Formula & Space group & System & Method & Remark & Result \\
\hline
SrCaAgBi & No. 216 & hole carriers & HSE06+SOC & - & Seebeck coefficient S at T = 600 K and doping concentration 1e+18 cm⁻³ -28 μV K⁻¹; Seebeck coefficient S at T = 600 K and doping concentration 1e+19 cm⁻³ -7 μV K⁻¹; Seebeck coefficient S at T = 600 K and doping concentration 1e+20 cm⁻³ 117 μV K⁻¹; Seebeck coefficient S at T = 600 K and doping concentration 1e+21 cm⁻³ 66 μV K⁻¹ \\
Cu$_2$Ga$_2$Te$_3$S & No. 5 & mobile electrons & r²SCAN+SOC & The undoped crystal's own electrons and holes change the coefficient by 10 μV/K or more up to 10¹⁸ per cm³ at 900 K, and the second set's often at heavier doping and lower temperature too. Those values hang on the gap, and on giving electrons and holes the same relaxation time. r2SCAN usually makes a gap too narrow. HSE06 gives these bands a gap of 1.36 eV & Seebeck coefficient S at T = 600 K and doping concentration 1e+18 cm⁻³ -418 μV K⁻¹; Seebeck coefficient S at T = 600 K and doping concentration 1e+19 cm⁻³ -250 μV K⁻¹; Seebeck coefficient S at T = 600 K and doping concentration 1e+20 cm⁻³ -132 μV K⁻¹; Seebeck coefficient S at T = 600 K and doping concentration 1e+21 cm⁻³ -69 μV K⁻¹ \\
Sr$_2$SnO$_4$ & No. 64 & mobile electrons & r²SCAN+SOC & - & Seebeck coefficient S at T = 600 K and doping concentration 1e+18 cm⁻³ -467 μV K⁻¹; Seebeck coefficient S at T = 600 K and doping concentration 1e+19 cm⁻³ -272 μV K⁻¹; Seebeck coefficient S at T = 600 K and doping concentration 1e+20 cm⁻³ -106 μV K⁻¹ \\
TbSb & Fm-3m & electrons & DFT-HSE06 & - & Seebeck coefficient S at T = 600 K and doping concentration 1e+18 cm⁻³ -8 μV K⁻¹; Seebeck coefficient S at T = 600 K and doping concentration 1e+19 cm⁻³ -8 μV K⁻¹; Seebeck coefficient S at T = 600 K and doping concentration 1e+20 cm⁻³ -9 μV K⁻¹; Seebeck coefficient S at T = 600 K and doping concentration 1e+21 cm⁻³ -16 μV K⁻¹ \\